Computed values

Crystal & Symmetry & Case & Theory & Result \\
\hline
NbCo2 & P4/mmm & double counting: fixed, bands: r2scan, kelvin: 600 & r2SCAN+DMFT at 600 K with a fixed double counting & proportion of states on the magnetic ions at the poorer edge of the DMFT band gap, defined as 0 if the gap is absent or set by a broad band 0.00 % \\
Y$_{3}$TiPd$_{12}$ (110) surface & Im$\bar{3}$m, cubic & - & DFT (r2SCAN) & surface energy 1.70 J m⁻² \\